First-principles data

| formula | case | method | remark | result |
|---|---|---|---|---|
| reaction Cu(acac)2* → Cu(CH3C(O)CHC(CH2)O)(acac)* + H* on Al/Cu-terminated θ-CuAl2(101) | acac: acetylacetonate | rev-vdW-DF2 | this method missed its lab check; it probably has a faster way to split | E<sub>a</sub> from the adsorbed reactant 0.77 eV; apparent activation energy relative to the gas-phase reactant -3.71 eV |
| reaction AlH3(N(CH3)3)* → AlH2(N(CH3)3)* + H* on Ru(0001) precovered with 3.1 Me-amd per nm² | 1.59 nm² cell, Me-amd: N,N'-dimethylacetamidinate | r²SCAN+rVV10//rev-vdW-DF2 | the same calculation in rev-vdW-DF2 missed its lab check on clean surfaces' barriers | E<sub>a</sub> from the adsorbed reactant 0.18 eV; apparent activation energy relative to the gas-phase reactant -2.70 eV |
| elementary step CH<sub>2</sub>CHCHC* → CHCHCHC* + H* on the Al/Cu-terminated η2-CuAl(001) surface, with cell axes ordered b < c < a | - | optB88-vdW//rev-vdW-DF2 | the same calculation in rev-vdW-DF2 missed its lab check | E<sub>a</sub> from the adsorbed reactant 0.97 eV |
| scission of surface-bound Zn(C<sub>2</sub>H<sub>5</sub>)<sub>2</sub> into surface-bound Zn(C<sub>2</sub>H<sub>5</sub>) and C<sub>2</sub>H<sub>5</sub> on Pt(111) | - | RPBE//rev-vdW-DF2 | it probably has a faster way to split; the saddle is mainly another motion than the bond's breaking | E<sub>a</sub> from the adsorbed reactant 0.04 eV; apparent activation energy relative to the gas-phase reactant -0.29 eV |
| reaction Ni(CH3CH(CH2)CH3)(tmeda)Cl* → Ni(CH3C(CH2)CH3)(tmeda)Cl* + H* on Al-terminated Ni2Al3(10-11) | tmeda: tetramethylethylenediamine | RPBE//rev-vdW-DF2 | further bonds break past the saddle | E<sub>a</sub> from the adsorbed reactant 0.99 eV |
| reaction SiH3N(CH3)2* → N(CH3)2* + SiH3* on Si-terminated tetragonal MoSi2(112) precovered with 4.0 N(CH3)2 per nm² | 1.24 nm² cell | optB88-vdW//rev-vdW-DF2 | the same calculation in rev-vdW-DF2 missed its lab check on clean surfaces' barriers; the surface itself rearranges; DFT didn't follow the whole path | E<sub>a</sub> from the adsorbed reactant 1.86 eV; apparent activation energy relative to the gas-phase reactant 1.34 eV |
| Si<sub>3</sub>H<sub>8</sub>* → SiH<sub>3</sub>SiHSiH<sub>3</sub>* + H* on Si-terminated C54-TiSi<sub>2</sub>(111) with 5.9 I/nm² preadsorbed | 1.36 nm² cell | r²SCAN+rVV10//rev-vdW-DF2 | the same calculation in rev-vdW-DF2 missed its lab check on clean surfaces' barriers; it may split as it lands; the layer has a lower arrangement that the search missed | E<sub>a</sub> from the adsorbed reactant 1.25 eV |
| surface reaction SiH<sub>4</sub>(ad) → SiH<sub>3</sub>(ad) + H(ad) on the Si termination of tetragonal WSi<sub>2</sub>(112) in the presence of preadsorbed Si (14.5 atoms per nm²) | 1.24 nm² cell | optB88-vdW//rev-vdW-DF2 | the same calculation in rev-vdW-DF2 missed its lab check on clean surfaces' barriers; the surface itself rearranges; the layer rearranges into a lower form than its reference; an adsorbed state may be short-lived; the search may have missed a lower arrangement of the layer | E<sub>a</sub> from the adsorbed reactant 0.44 eV |
| bond scission in adsorbed SiHN(CH<sub>3</sub>)<sub>2</sub> yielding SiN(CH<sub>3</sub>)<sub>2</sub>* + H* on the Ni/Si termination of NiSi(010) (Miller indices for b < a < c) | - | optB88-vdW//rev-vdW-DF2 | the same calculation in rev-vdW-DF2 missed its lab check | E<sub>a</sub> from the adsorbed reactant 0.79 eV |
| the reaction Si3H8* → SiH3SiH2* + SiH3* on Si-terminated PtSi(011) (axes b < a < c) precovered with 6.3 Cl per nm² | 1.58 nm² cell | optB88-vdW//rev-vdW-DF2 | the same calculation in rev-vdW-DF2 missed its lab check on clean surfaces' barriers | E<sub>a</sub> from the adsorbed reactant 1.94 eV; apparent activation energy relative to the gas-phase reactant 1.42 eV |
| the reaction Rh(C2H4)2(acac)* → Rh(C2H4)2* + acac* on Rh(211) precovered with 4.5 Si per nm² | 1.78 nm² cell, acac: acetylacetonate | optB88-vdW//rev-vdW-DF2 | the same calculation in rev-vdW-DF2 missed its lab check on clean surfaces' barriers | E<sub>a</sub> from the adsorbed reactant 0.50 eV; apparent activation energy relative to the gas-phase reactant -2.40 eV |
| reaction Ti(N(CH3)2)2(NH3)(Cp)* → Ti(N(CH3)2)(NH3)(Cp)* + N(CH3)2* on N/Ti-terminated TiN(100) | - | optB88-vdW//rev-vdW-DF2 | the same calculation in rev-vdW-DF2 missed its lab check; the barrier may be too low, as DFT didn't follow the whole path | E<sub>a</sub> from the adsorbed reactant 0.54 eV |